MACE-MPA-0+D3(BJ) (machine-learned potential) gives Hf4Zr2SiGeO16 (P-4m2) (remark: without LO-TO splitting) a maximum zone-center phonon frequency (no LO-TO splitting) of 930 cm⁻¹. PET-OMat-S (machine-learned potential) predicts that TaVMoO8 (Cm) has a lowest optical-branch frequency at the BZ center (negative for an imaginary mode) of -208.3 cm⁻¹. PBEsol gives LaYHf2O7 (Imma) (-0.5% biaxial strain in the (100) plane) a strain energy of 0.793 meV per atom and a direction-averaged in-plane stress σip (positive for tension) of -1.721 GPa. PBE+U predicts that Sr4Co6MoO16 (Fmm2) has a net magnetic moment μ of 0.00 μB per atom.